shorted metal-ferroelectric-metal structure of Pca2_1 Hf0.5Zr0.5O2(001) with Au(111) as top and bottom electrodes, 8 cation planes thick, ordered alloy, fcc Au strained to fit the film, abrupt single-domain model, polarization counted from cubic fluorite, polarized from bottom to top, with one O moved from the film's outermost layer into the electrode at the bottom interface, one per 79 Å², neutral cell / PBEsol with a finer k-mesh on r2SCAN+rVV10 geometries (remark: the same calculation in r2SCAN+rVV10 missed its lab check; an electrode reconstructed; includes a change in the film far from the defect) / energy to move that O into the electrode: 3.06 eV
RhAl(110)/FE-HfO2(001) (Pca2_1)/RhAl(110) junction at zero bias (short circuit), 8 cation planes thick, CsCl-type RhAl strained to fit the film, abrupt single-domain model, polarization counted from cubic fluorite, polarized from bottom to top, with one O moved from the film's outermost layer into the electrode at the top interface, one per 79 Å², neutral cell / PBEsol on r2SCAN+rVV10 geometries (remark: the same calculation in r2SCAN+rVV10 missed its lab check; an electrode reconstructed) / energy to move that O into the electrode: 2.81 eV
a shorted capacitor of polar (Pca21) HfO2 (001) between Ir(110) electrodes, 8 cation planes thick, fcc Ir strained to fit the film, abrupt single-domain model, polarization counted from cubic fluorite, polarized from bottom to top, with one O moved from the film's outermost layer into the electrode at the bottom interface, one per 79 Å², neutral cell / r2SCAN+rVV10 (remark: this method missed its lab check) / energy to move that O into the electrode: 4.76 eV
a shorted capacitor of polar (Pca21) ZrO2 (001) between CoAl(110) electrodes, 8 cation planes thick, CsCl-type CoAl strained to fit the film, abrupt single-domain model, polarization counted from cubic fluorite, polarized from bottom to top, with one O moved from the film's outermost layer into the electrode at the top interface, one per 80 Å², neutral cell / PBEsol on r2SCAN+rVV10 geometries (remark: the same calculation in r2SCAN+rVV10 missed its lab check; the electrode is strained by up to 6.5%) / energy to move that O into the electrode: 2.46 eV
a shorted capacitor of polar (Pca21) ZrO2 (001) between W(110) electrodes, 8 cation planes thick, bcc W strained to fit the film, abrupt single-domain model, polarization counted from cubic fluorite, polarized from bottom to top, with one O moved from the film's outermost layer into the electrode at the bottom interface, one per 80 Å², neutral cell / RPBE on r2SCAN+rVV10 geometries (remark: the same calculation in r2SCAN+rVV10 missed its lab check) / energy to move that O into the electrode: 2.80 eV